DFT results

LaGeS3 (No. 14) / r2SCAN+rVV10 / theoretical density 4.33 g/cc / decomposition energy (negative if stable) 24 meV atom⁻¹ / E_coh 4.98 eV per atom
LiInC2O6 (No. 148) / r²SCAN / theoretical density 4.05 g/cc / decomposition energy (negative if stable) -70 meV atom⁻¹ / E_coh 5.38 eV per atom
Cu2MoO7Se (No. 14) / r2SCAN+U+rVV10 / theoretical density 4.69 g/cc / decomposition energy (negative if stable) 19 meV atom⁻¹ [experiment: density = 4.607 g/cm³ (calculated from unit cell, X-ray)]
MoMgLa2O6 (No. 2) / r²SCAN / theoretical density 6.52 g/cc / decomposition energy (negative if stable) 32 meV atom⁻¹ / E_coh 6.33 eV per atom
AlSr2O3Br (No. 129) / r²SCAN / theoretical density 4.76 g/cc / decomposition energy (negative if stable) 34 meV atom⁻¹ / E_coh 5.47 eV per atom
Lu2O2S (No. 164) / r2SCAN+rVV10 / theoretical density 9.04 g/cc / decomposition energy (negative if stable) -105 meV atom⁻¹ / E_coh 7.11 eV per atom [experiment: density = 9.02 g/cm³ (hexagonal)]
Cr7Ba8AsF40 (No. 1) / r2SCAN+U / theoretical density 4.80 g/cc / decomposition energy (negative if stable) 8 meV atom⁻¹
Zr2Ni4Zn3 (C2/m) / r²SCAN / theoretical density 8.21 g/cc / decomposition energy (negative if stable) 22 meV atom⁻¹ / E_coh 4.21 eV per atom / DOS at EF 0.60 per eV per atom
Mn2C (No. 58) / r²SCAN / theoretical density 6.39 g/cc / decomposition energy (negative if stable) -14 meV atom⁻¹ / E_coh 4.77 eV per atom / DOS at EF 0.45 per eV per atom
BiSiTe3 (No. 148) / r2SCAN+rVV10 / theoretical density 6.12 g/cc / decomposition energy (negative if stable) -39 meV atom⁻¹ / E_coh 3.20 eV per atom
TiHf2Se4 (No. 12) / r2SCAN+rVV10 / theoretical density 8.07 g/cc / E_coh 5.56 eV per atom / DOS at EF 0.345 per eV per atom
NiFeAs4 (No. 10) / r²SCAN / theoretical density 7.29 g/cc / decomposition energy (negative if stable) -8 meV atom⁻¹ / E_coh 3.68 eV per atom / DOS at EF 0.18 per eV per atom [experiment: Fe0.5Ni0.5As2 (alloy, loellingite, Pnnm): density = 7.28 g/cm³]
Cu2GeTe2Se (Imm2) / r2SCAN+rVV10 / theoretical density 6.00 g/cc / decomposition energy (negative if stable) 30 meV atom⁻¹ / E_coh 3.48 eV per atom / DOS at EF 0.20 per eV per atom
Ti2ZrN (No. 65) / r²SCAN / theoretical density 5.51 g/cc / decomposition energy (negative if stable) -13 meV atom⁻¹ / E_coh 6.07 eV per atom / DOS at EF 0.37 per eV per atom
Mn3Cd2O8 (No. 12) / r²SCAN / theoretical density 5.90 g/cc / decomposition energy (negative if stable) -39 meV atom⁻¹ / E_coh 4.51 eV per atom
MnMgSiO4 olivine / r2SCAN+U / theoretical density 3.68 g/cc / decomposition energy (negative if stable) -5 meV atom⁻¹
Y2AlVO6 (P21/c) / r²SCAN / theoretical density 5.44 g/cc / decomposition energy (negative if stable) 10 meV atom⁻¹ / E_coh 6.80 eV per atom
HfTaN2 (P63/mmc), no spin / r²SCAN / theoretical density 14.56 g/cc / E_coh 7.44 eV per atom / DOS at EF 0.446 per eV per atom
spinel ZnFe2O4 (Fd-3m) / r2SCAN+rVV10 / theoretical density 5.40 g/cc / decomposition energy (negative if stable) 31 meV atom⁻¹ / E_coh 4.95 eV per atom [experiment: density = 5.33 g/cm³ (293 K)]
LaThN2 (R-3m) / r²SCAN / theoretical density 9.24 g/cc / decomposition energy (negative if stable) -12 meV atom⁻¹ / E_coh 6.55 eV per atom / DOS at EF 0.33 per eV per atom
NiScB2 (No. 62) / r²SCAN / theoretical density 5.05 g/cc / decomposition energy (negative if stable) 34 meV atom⁻¹ / E_coh 5.95 eV per atom / DOS at EF 0.35 per eV per atom
Ir5La (No. 191) / PBEsol / theoretical density 17.42 g/cc / decomposition energy (negative if stable) 121 meV atom⁻¹ / DOS at EF 1.29 per eV per atom
HfCa2O4 (No. 61) / r²SCAN / theoretical density 5.58 g/cc / decomposition energy (negative if stable) 37 meV atom⁻¹ / E_coh 6.63 eV per atom
In5RhY (No. 123) / r²SCAN / theoretical density 7.97 g/cc / decomposition energy (negative if stable) -23 meV atom⁻¹ / E_coh 3.62 eV per atom / DOS at EF 0.30 per eV per atom
Y4C2Se (No. 166) / rev-vdW-DF2 / theoretical density 5.06 g/cc / decomposition energy (negative if stable) 19 meV atom⁻¹ / DOS at EF 0.43 per eV per atom
monoclinic Sr2SiO4 / r²SCAN / theoretical density 4.54 g/cc / decomposition energy (negative if stable) -59 meV atom⁻¹ / E_coh 6.10 eV per atom [experiment: Sr2SiO4 (phase not stated): density = 4.506 g/cm³]
Nb3SiN (No. 63) / r²SCAN / theoretical density 7.56 g/cc / decomposition energy (negative if stable) 29 meV atom⁻¹ / E_coh 6.68 eV per atom / DOS at EF 0.36 per eV per atom
NiNaIO6 (No. 149) / r2SCAN+U / theoretical density 4.62 g/cc
Ho2Ti2O7 (Fd-3m) / PBE0 / theoretical density 7.06 g/cc [experiment: density = 6940 kg/m³, or 6.94 g/cm³]
PbBaOTe (No. 62) / r2SCAN+rVV10 / theoretical density 7.05 g/cc / decomposition energy (negative if stable) -28 meV atom⁻¹ / E_coh 4.44 eV per atom
Nd2BC (No. 12) / r2SCAN+D4 / theoretical density 5.93 g/cc / decomposition energy (negative if stable) -17 meV atom⁻¹ / DOS at EF 0.56 per eV per atom
Zr8C7 (No. 225) / r²SCAN / theoretical density 6.47 g/cc / decomposition energy (negative if stable) 26 meV atom⁻¹ / E_coh 7.54 eV per atom / DOS at EF 0.10 per eV per atom